Task: estimate the r2SCAN result for Rb3Ag2AuCl6 (C2/m) (on the lattice of K3Ag2AuCl6).
Answer: wavenumber of the lowest-lying optical phonon at the Brillouin zone centre (negative if imaginary) -33.15 1/cm

Q: What does r2SCAN+D3(BJ) give for 1T-vanadium(IV) selenide (-2% uniaxial strain along [0001])?
A: The wavenumber of the lowest-lying optical phonon at the Brillouin zone centre (negative if imaginary) is 126.2 1/cm.